formula & space group & functional & interband ε2 (3 eV) & interband ε2 (5 eV) \\
\hline
tetragonal La$_{3}$Al$_{2}$O$_{7}$ (lanthanum aluminum oxide) & No. 139 & r2SCAN & 1.6 & 0.76 \\